Simulation summary

r2SCAN+rVV10 with HSE06 band edges run on CdCuAgSiTe4 (I-4), hydrogen at an interstitial site (H_{i}), in the growth limit that most favours this defect finished: ΔE_f(q = +1) with the Fermi energy at the VBM = 1.26 eV, ΔE_f(q = -1) with the Fermi energy at the VBM = 2.16 eV
r2SCAN with HSE06 band edges run on Hf2Ba3O7 (I4/mmm), oxygen-site vacancy (V_{O}), 2b site (0, 0, 0.5), under growth conditions most favorable to the defect (remark: further charges may be stable) finished: ΔE_f(q = +2) with the Fermi energy at the VBM = -6.25 eV, ΔE_f(q = +1) with the Fermi energy at the VBM = -2.94 eV, ΔE_f(q = 0) with the Fermi energy at the VBM = 1.40 eV